Computed values

| Formula | Space group | System | Theory | Remark | Result | expt. |
|---|---|---|---|---|---|---|
| Cu3AuY2 | P4mm, #99 | - | DFT (PBEsol) | without LO-TO splitting | highest-frequency Γ mode without LO–TO splitting 203 cm-1 | - |
| scandium niobate | I41/a, #88 | - | DFT (PBEsol) | - | cell volume per atom 10.8 Å3/atom | - |
| NiTa | P4/nmm, #129 | biaxially strained by +1.5% in the (001) plane, cell otherwise fixed | r²SCAN+SOC | - | density of states within about 0.2 eV of the Fermi energy 0.527 states/eV per atom; average electron speed at the Fermi level 4.455 10⁵ m/s; E(ε) − E(0) 9.631 meV atom⁻¹; avg. in-plane stress (+ = tension) 6.977 GPa | - |
| HfPtPdCu | I-4m2 | +1.6% biaxial strain in the (001) plane | r2SCAN meta-GGA | - | density of states within about 0.2 eV of the Fermi energy 0.361 states/eV per atom; average electron speed at the Fermi level 5.700 10⁵ m/s; avg. in-plane stress (+ = tension) 3.638 GPa | - |
| Zn4SSe2Te | P4/mmm, #123 | - | SevenNet-l3i5 (machine-learned potential) | - | softest optical mode frequency at q = 0 (negative if unstable) -120.4 cm-1 | - |
| Ca2In2S5 | P-3m1 | +1.6% biaxial strain in the (0001) plane, other dimensions held | r²SCAN+D3(BJ) | without LO-TO splitting | highest-frequency Γ mode without LO–TO splitting 413 cm-1 | - |
| Ta2Sr4O9 | P63/m, #176 | in the unit cell of Ca4Ta2O9 | MACE-MPA-0 (machine-learned potential) | without LO-TO splitting | highest-frequency Γ mode without LO–TO splitting 860 cm-1 | - |
| Zn2PdMo | P4/mmm, #123 | - | HSE06 hybrid DFT | - | softest optical mode frequency at q = 0 (negative if unstable) 97.93 cm-1 | - |
| TiTaSi2C4 | P3m1, #156 | - | HSE06 hybrid DFT | - | theoretical VBM–CBM gap 0.00 eV | - |
| RbCsTe | P42/mmc, #131 | - | DFT-LDA | - | direction-averaged optical dielectric constant 3.626; long-wavelength index of refraction (isotropic average) 1.904; birefringence Δn (ne − no) 0.000; softest optical mode frequency at q = 0 (negative if unstable) 40.83 cm-1 | - |
| Ta6CN5 | R32, #155 | - | PET-OMat-S (machine-learned potential) | - | VRH shear modulus G 214.9 GPa; E_VRH 530.9 GPa; second-order elastic constant C11 618.4 GPa; second-order elastic constant C12 182.5 GPa; second-order elastic constant C13 158.5 GPa; second-order elastic constant C33 783.2 GPa | - |
| In2ZnAu2Se4S | Cm, #8 | - | r2SCAN meta-GGA | doubtful: this method may have relaxed the cell to another structure than the given one | VRH shear modulus G 13.31 GPa; E_VRH 36.33 GPa | - |
| cesium hexachloroniobate(V) | R-3m, #166 | - | r2SCAN meta-GGA | - | direction-averaged optical dielectric constant 3.115; long-wavelength index of refraction (isotropic average) 1.765; birefringence Δn (ne − no) -0.025 | - |
| post-perovskite magnesium metasilicate | - | - | PET-OMAD-S (machine-learned potential) | - | isotropic average of the lattice thermal conductivity tensor at room temperature 17.47 W/m·K; average lattice thermal conductivity of the isotopically pure crystal at room temperature 17.75 W/m·K | MgSiO3 (enstatite, Pbca): thermal conductivity = 4.5 W/(m K) (298 K, average of literature measurements, mostly 20-35 C) |
| ZrTiPt | Imma | - | DFT (PBEsol) | without LO-TO splitting | highest-frequency Γ mode without LO–TO splitting 331 cm-1 | - |
| HfLa2SrO6 | R3, #146 | - | DFT (PBEsol) | without LO-TO splitting | highest-frequency Γ mode without LO–TO splitting 626 cm-1 | - |